Compound & Symmetry & System & Functional & Remark & Result \\
\hline
PdTa₃ & Pm3̄n & - & optB88-vdW & - & D(E) averaged from about 0.2 eV below to about 0.2 eV above E_F 1.093 states/eV per atom \\
NiPdGe₂ & Pmc2₁ & on the lattice of CoNiGe2 & HSE06 hybrid DFT & - & calculated VBM–CBM gap 0.00 eV \\
In₄BN₂Sb₃ & R3m & - & DFT-LDA & doubtful & D(E) averaged from about 0.2 eV below to about 0.2 eV above E_F 0.339 states/eV per atom \\
GaY₂Sb₄ & P4̄m2 & - & r2SCAN meta-GGA & doubtful & resistivity ρ at 300 K 36.3 μΩ-cm \\
ScLiSSe & Cc & - & DFT (PBEsol) & doubtful & direction-averaged hole mass m_h (harmonic mean) 2.966 m_0 \\
Mo₇Ta & I4/mmm & - & MS2 & - & D(E) averaged from about 0.2 eV below to about 0.2 eV above E_F 0.533 states/eV per atom \\
NbLuSe₄ & P2/c & - & HSE06 hybrid DFT & - & D_calc 6.630 g/cc; average nearest-neighbor distance 2.566 Å; lattice constant a 6.498 Å; length of lattice vector b 6.887 Å; c-axis lattice parameter 6.739 Å; conventional unit-cell parameter β 104.1 degrees \\
GaIn₂Na₃O₆ & P3̄1m & +1% uniaxial strain along [0001] & r2SCAN+rVV10+SOC & - & volume per atom 11.9 Å3/atom \\